DFT results

When O diffusion along the coincidence interface of Ru(0001) with TiN(001) (matched at 16:11 surface cells, rotated by 4.3°, TiN strained by 3.1% and -0.2%) is calculated with PBEsol (remark: the same calculation in r2SCAN missed its lab check; an idealized interface), the migration barrier of the interstitial O (along [2-1-10]) is 1.56 eV and the migration barrier of the interstitial O (along [01-10]) is 1.56 eV.
We ran RPBE on O diffusion along the Σ13 (510)[001] symmetric tilt grain boundary in fcc Cu (remark: the same calculation in r2SCAN missed its lab check) and found that its migration barrier of the interstitial O (along [001]) is 0.31 eV and its migration barrier of the interstitial O (along [1-50]) is 1.20 eV.
We ran PBEsol on O diffusion along the Σ11 (113)[1-10] symmetric tilt grain boundary in bcc Mo (remark: the same calculation in r2SCAN missed its lab check) and found that its migration barrier of the interstitial O (along [1-10]) is 0.65 eV and its migration barrier of the interstitial O (along [33-2]) is 2.80 eV.